| formula | functional | remark | result |
|---|---|---|---|
| isolated Co atom on Cu(111) precovered with 1/4 monolayer of I | r2SCAN+rVV10 | not checked against measurements; the added element's arrangement is assumed | hopping diffusion barrier in the easiest direction 0.178 eV |
| lone Mo adatom on 3% biaxially compressed Pt(111) | PBEsol | not checked against measurements; functionals disagree on its spin | hopping diffusion barrier in the easiest direction 0.141 eV |
| isolated Cr adatom on the clean p(2×2) buckled-dimer Si(100) surface | HSE06//r2SCAN+rVV10 | the same calculation in r2SCAN+rVV10 missed its lab check on barriers; the adatom is metastable, as it's lower once it enters or rearranges the surface; probably depends on the cell's size | hopping diffusion barrier in the easiest direction 0.425 eV |
| lone Ge ad-atom on Ru(10$\bar{1}$0) | RPBE | the same calculation in r2SCAN+rVV10 missed its lab check on barriers; the program warned about an electronic state; the slab's magnetism may be an artefact | hopping diffusion barrier in the easiest direction 0.465 eV; hopping diffusion barrier in the second easiest direction 0.985 eV |
| lone Pd ad-atom on Rh(111) | r2SCAN+rVV10 | this method missed its lab check on barriers; the slab's magnetism may be an artefact | hopping diffusion barrier in the easiest direction 0.132 eV |
| a single Fe adatom on Re(0001) | RPBE | the same calculation in r2SCAN+rVV10 missed its lab check on barriers | hopping diffusion barrier in the easiest direction 0.216 eV |
| single W adatom on the Ta(110) surface whose outermost layer is one-quarter Sb | r2SCAN+rVV10 | not checked against measurements; the search for paths was incomplete; the adatom is metastable, as it's lower once it enters or rearranges the surface; it may sink or react before it hops; the adatom is partly embedded, or the surface buckles under it; the added element's arrangement is assumed | hopping diffusion barrier in the easiest direction 1.410 eV |
| lone F ad-atom on Hf(0001) | PBEsol | the same calculation in r2SCAN+rVV10 missed its lab check on barriers | hopping diffusion barrier in the easiest direction 0.317 eV |
| individual Co adatom on Ag(111) at +1.5% (tensile) in-plane biaxial strain | PBEsol | not checked against measurements | hopping diffusion barrier in the easiest direction 0.071 eV |
| adsorbed Y monomer on clean NiSi(010) (Miller indices referred to the Pnma cell with shortest edge b) | rev-vdW-DF2 | the same calculation in r2SCAN+rVV10 missed its lab check on barriers; the adatom is metastable, as it's lower once it enters or rearranges the surface; it may sink or react before it hops; the thin slab distorts; the surface is metastable, as it has a lower form | hopping diffusion barrier in the easiest direction 1.300 eV |
| individual germanium atom on otherwise adsorbate-free W$_{2}$N(001) with a tetragonal β-Mo$_{2}$N-type lattice | r2SCAN+rVV10 | this method missed its lab check on barriers; the slab's magnetism may be an artefact; the surface is metastable, as it has a lower form | hopping diffusion barrier in the easiest direction 1.536 eV |
| lone Mg ad-atom on Pd(111) | PBEsol | the same calculation in r2SCAN+rVV10 missed its lab check on barriers | hopping diffusion barrier in the easiest direction 0.087 eV |
| a single Si adatom on monolayer 1T-ZrS2 | rev-vdW-DF2 | the same calculation in r2SCAN+rVV10 missed its lab check on barriers | hopping diffusion barrier in the easiest direction 0.529 eV |
| a single Pd adatom on θ-TaN(0001), with a full layer of NH in the places of the next N | RPBE | the same calculation in r2SCAN+rVV10 missed its lab check on barriers; an idealized termination | hopping diffusion barrier in the easiest direction 0.034 eV |
| a single Al adatom on monolayer 1T-PtSe2 | HSE06//r2SCAN+rVV10 | the same calculation in r2SCAN+rVV10 missed its lab check on barriers; the program warned about an electronic state; may depend on the cell and k-mesh | hopping diffusion barrier in the easiest direction 0.226 eV |
| lone Zn ad-atom on Au(111) | RPBE | the same calculation in r2SCAN+rVV10 missed its lab check on barriers | hopping diffusion barrier in the easiest direction 0.080 eV; barrier for exchange with a surface atom 0.315 eV |